formula & symmetry & case & functional & remark & electron work function [eV] \\
\hline
GeSeTe & Pmm2 & sheet, 5 layers & DFT-LDA & doubtful & 4.52 \\
RhNi2Al3 & P4/mmm & (110) surface, 12.3 Å film & GGA-PBEsol & - & 4.88 \\
(11$\bar{2}$0) trigonal BiSnIn$_{2}$Au surface & #156 & 9.0 Å film & HSE & - & 4.07 \\
(001) cubic HfGe surface & #225 & 16.1 Å film & HSE & - & 4.43 \\
Mg2NiGa3 & Cmcm & (010) surface, 4.2 Å film & HSE & - & 3.89 \\
ScInO & R-3m & (11-20) surface, 10.3 Å film & r2SCAN+D3(BJ) & - & 3.01 \\
Sc2Mn2CSi2 & I4/mmm & (100) surface, 9.4 Å film & HSE & doubtful & 3.81 \\
(010) orthorhombic Zn$_{2}$AuPd$_{6}$ surface & #69 & 10.9 Å film & r²SCAN & - & 4.85 \\
(010) orthorhombic AlAu$_{4}$ surface & #65 & 19.5 Å film & HSE & - & 4.94 \\
(101) tetragonal In$_{3}$Sr$_{2}$Ba surface & #123 & 7.7 Å film & r²SCAN & - & 2.94 \\
TiVAs & P4/nmm & (100) surface, 8.9 Å film & MS0 & - & 3.89 \\
monoclinic Nb$_{2}$NiS$_{4}$Se$_{2}$ & #12 & nanosheet, 1 layer & HSE06+D3(BJ) & doubtful & 5.55 \\
VRh2Pt & Ama2 & (100) surface, 8.6 Å film & r²SCAN & - & 5.24 \\
(110) cubic IrRuSc$_{2}$ surface & #225 & 4.5 Å film & TM & - & 4.23 \\
Rh5Ni & P4/mmm & (110) surface, 5.7 Å film & vdW-DF2 & - & 5.01 \\
(100) monoclinic Ni$_{7}$Pd$_{3}$ surface & #12 & 6.4 Å film & HSE & doubtful & 4.15 \\